NH2 adsorbed on Ir(111) precovered with 7.8 F per nm² (1.03 nm² cell) was studied in rev-vdW-DF2, where its smallest bond length between N of the adsorbate and Ir of the surface equals 2.07 Å and its N–H bond length in the adsorbate equals 1.04 Å.